Simulation summary

## Ac4NiRhBr2 (P2/m)
r2SCAN+rVV10 results
electric field gradient Vzz at Ni: -1.65 ×10²¹ V/m²
quadrupole asymmetry parameter for nickel: 0.33
Ni quadrupolar coupling magnitude: 6.47 MHz
highest ν_NQR(Ni): 3.29 MHz
electric field gradient Vzz at Rh: -4.36 ×10²¹ V/m²
quadrupole asymmetry parameter for rhodium: 0.09

## BaRhGe (P4/nmm)
r2SCAN+rVV10 results
number of 5p electrons per barium atom in filled states: 6.0
Ba 5p-band center vs. EF (occupied states): -14.14 eV
number of 4d electrons per rhodium atom in filled states: 8.4
Rh 4d-band center vs. EF (occupied states): -2.88 eV
number of 4s electrons per germanium atom in filled states: 1.6
Ge 4s-band center vs. EF (occupied states): -8.81 eV

## SrRhPtGe2 (P4/nmm)
DFT-r2SCAN results
D(EF): 0.39 per eV per atom

## SrRh6GeSb3 (P-6m2)
DFT-r2SCAN results
remark: metallic, and in good metals electrons carry most of the heat
ratio of bulk modulus to shear modulus: 2.37
longitudinal wave speed cL: 5.07 km s⁻¹
shear-wave speed cs: 2.64 km s⁻¹
mean sound velocity vm: 2.95 km s⁻¹
Debye temp.: 337 K
amorphous limit of the lattice thermal conductivity: 0.85 W/(m K)

## RbPbVCl6 (P312)
r2SCAN+U+rVV10 results
μ0M: 0.083 T

## Eu2GdOsO6 (R-3)
DFT-r2SCAN results
NN Os–O separation: 2.00 angstrom
NN Gd–O separation: 2.26 angstrom
NN Eu–O separation: 2.42 angstrom

## Ca2YSbO6 (R-3)
DFT-r2SCAN results
mh (∥ ab): 2.3 m₀
mh* (∥ c): 3.0 m₀

## osmium sesquisilicide (Pbcn)
DFT-r2SCAN results
electron effective mass along the c axis: 0.18 m₀
electron effective mass along the b axis: 0.77 m₀
a-axis electron effective mass: 2.5 m₀

## Ba6S5F (C2/m)
r2SCAN+rVV10 results
average atomic basin volume of barium from Bader analysis: 28.4 Å^3
average atomic basin volume of sulfur from Bader analysis: 35.8 Å^3
average atomic basin volume of fluorine from Bader analysis: 20.3 Å^3

## CeGdCu2O2Se2 (P4mm)
DFT-r2SCAN results
⟨q_Bader⟩(Ce): 2.00 e
⟨q_Bader⟩(Gd): 2.07 e
⟨q_Bader⟩(Cu): 0.35 e
⟨q_Bader⟩(O): -1.34 e
⟨q_Bader⟩(Se): -1.04 e

## Ag2TeS (P21)
DFT-r2SCAN results
electric field gradient Vzz at Te: 75.5 ×10²¹ V/m²
quadrupole asymmetry parameter for tellurium: 0.32
electric field gradient Vzz at S: 16.2 ×10²¹ V/m²
quadrupole asymmetry parameter for sulfur: 0.16
S quadrupolar coupling magnitude: 27.2 MHz
highest ν_NQR(S): 13.6 MHz

## Pt6Cu5Ge (Cmmm)
DFT-r2SCAN results
unscreened Drude plasma frequency ħω_p: 5.97 eV
lowest unscreened intraband plasma energy over electric-field directions: 5.37 eV
LSPR quality factor −ε′/ε″ (λ = 633 nm): 0.20
αs (opaque sample): 35 %
light transmittance τv of a 10 nm layer: 24 %
width of the energy range where the principal components of Re ε differ in sign: 0.00 eV

## inverse trirutile Cr2MoO6
r2SCAN+U results
∂Eg/∂p: -11.7 meV/GPa
calculated dE_g/d ln V: 2.64 eV
calculated logarithmic volume derivative of the minimum direct bandgap: 2.37 eV
fractional change in magnetic moment per fractional change in volume: 0.29
bulk modulus of elasticity: 226 GPa

## Sc4Co3Au (P4/mmm)
DFT-r2SCAN results
G-modulus: 57.0 GPa
modulus of elasticity in tension: 145 GPa
Poisson coefficient: 0.27
density: 6.95 g/cc
bulk modulus of elasticity: 104 GPa
elastic anisotropy index Aᵁ: 0.03

## BrF4·2HF (Pc)
r2SCAN+rVV10 results
electron effective mass mn* (density of states): 15 m₀
conduction-band effective DOS at 300 K: 1.4e+21 cm^-3
spacing of the two lowest conduction bands in the spin channel of the CBM: 0.00 eV
effective hole mass: 20 m₀
valence-band density-of-states effective mass: 18 m₀
effective density of states in the valence band at 300 K: 1.9e+21 cm^-3

## Ca3Zn2Ga9 (Immm)
DFT-r2SCAN results
mean ε2 over 800–2500 nm (interband only, no Drude term): 42

## PbCdTeO6 (P-31c)
r2SCAN shifted to the HSE06 gap results
calculated absorption onset relative to the band gap: 0.40 eV
direct absorption edge (α = 10 μm⁻¹): 3.96 eV
coefficient of direct absorption for 589 nm light: 0.00 per μm
ideal solar cell efficiency for a 0.5 μm thick absorber with direct absorption only: 9.1 %

## Hf2VPd9 (P4/mmm)
DFT-r2SCAN results
net magnetization: 0.1 μ_B/atom

## Ni2Pt6Au (C2/m)
DFT-r2SCAN results
Ni 3d PDOS at EF (states/eV/Ni atom): 0.37
Pt 5d PDOS at EF (states/eV/Pt atom): 0.68
Au 5d PDOS at EF (states/eV/Au atom): 0.21

## TlMnAuCl6 (C2)
r2SCAN+U+rVV10 shifted to the HSE06 gap results
refractive index n (λ → ∞): 2.11
electronic dielectric constant: 4.45
index of refraction at 589 nm: 2.16
static electronic birefringence: 0.387
refractive-index anisotropy at 589 nm: 0.472
direct absorption edge (α = 1 μm⁻¹): 1.72 eV

## Fe6NiIr (Cmmm)
DFT-r2SCAN results
CIELAB lightness L*: 79
a* (CIELAB colour): 0.00
CIELAB b* (+ yellow, − blue): 3
C*: 3

## Sr2Ru2Ga2C (C2/m)
DFT-r2SCAN results
average atomic basin volume of strontium from Bader analysis: 19.3 Å^3
average atomic basin volume of ruthenium from Bader analysis: 22.7 Å^3
average atomic basin volume of gallium from Bader analysis: 23.4 Å^3
average atomic basin volume of carbon from Bader analysis: 14.6 Å^3

## Ti2NbP (Cmcm)
DFT-r2SCAN results
number of 3d electrons per titanium atom in filled states: 3.0
Ti 3d-band center vs. EF (occupied states): -1.75 eV
number of 4d electrons per niobium atom in filled states: 4.4
Nb 4d-band center vs. EF (occupied states): -2.05 eV
number of 3p electrons per phosphorus atom in filled states: 3.8
P 3p-band center vs. EF (occupied states): -4.65 eV

## VWMo2 (P4/mmm)
DFT-r2SCAN results
mean ε2 over 800–2500 nm (interband only, no Drude term): 31

## ZrTaCr (Imma)
DFT-r2SCAN results
product of resistivity and electron mean free path along the least favourable axis: 13.7 ×10⁻¹⁶ Ω m²

## C15 TaCo2 (Fd-3m)
r2SCAN + SOC results
local orbital moment on Ta for spin quantisation along the a axis: -0.030 Bohr magnetons
local orbital moment on Co for spin quantisation along the a axis: 0.099 Bohr magnetons

## BaCo2SbF8 (P-1)
r2SCAN+U results
⟨q_Bader⟩(Ba): 1.74 e
⟨q_Bader⟩(Co): 1.22 e
⟨q_Bader⟩(Sb): 2.23 e
⟨q_Bader⟩(F): -0.80 e

## LiTl2AgSe2 (Ibam)
r2SCAN+rVV10 results
number of 6s electrons per thallium atom in filled states: 1.8
Tl 6s-band center vs. VBM (occupied states): -4.85 eV
number of 6p electrons per thallium atom in filled states: 1.1
number of 4d electrons per silver atom in filled states: 9.8
Ag 4d-band center vs. VBM (occupied states): -3.77 eV
number of 4p electrons per selenium atom in filled states: 4.8

## Ba3Bi2 (R-3c)
r2SCAN+rVV10 shifted to the HSE06 gap results
ordinary-ray index of refraction at a wavelength of 589 nm: 3.67
index of refraction for c-polarized light (589 nm): 3.58

## Sc4Ta2Ga3C3 (C2/c)
DFT-r2SCAN results
Ga 4p-band center vs. EF (occupied states): -2.35 eV
number of 2p electrons per carbon atom in filled states: 3.4
C 2p-band center vs. EF (occupied states): -3.23 eV

## Na3LaTi2Nb2O12 (C2)
DFT-r2SCAN results
Ti quadrupolar coupling magnitude: 8.21 MHz
highest ν_NQR(Ti): 1.75 MHz
electric field gradient Vzz at Nb: 3.85 ×10²¹ V/m²
quadrupole asymmetry parameter for niobium: 0.08
Nb quadrupolar coupling magnitude: 29.8 MHz
highest ν_NQR(Nb): 4.96 MHz

## MnPtPuO6 (C2/c)
r2SCAN+U results
hull distance: 192 meV per atom
density: 9.25 g/cc